gaseous TaCl5(NCMe)⁻, doublet, anion of: (acetonitrile)pentachlorotantalum / ωB97X-D3(BJ) / highest Hirshfeld spin population on one Cl atom: 0.07 / Hirshfeld spin population on the acetonitrile ligand: 0.08
gaseous HfCl3(O2CH)⁺, doublet, cation of: trichloro(formato)hafnium / ωB97X-D3(BJ) / highest Hirshfeld spin population on one Cl atom: 0.50 / Hirshfeld spin population on the formato ligand: 0.00
gaseous SnCl3Br⁻, doublet, anion of: bromotrichlorotin / ωB97X-D3(BJ) / highest Hirshfeld spin population on one Cl atom: 0.20 / Hirshfeld spin population on the Br atom: 0.27
gaseous TaCl4(OiPr)⁻, doublet, anion of: tetrachloro(isopropoxo)tantalum / ωB97X-D3(BJ) / highest Hirshfeld spin population on one Cl atom: 0.06 / Hirshfeld spin population on the isopropoxo ligand: 0.00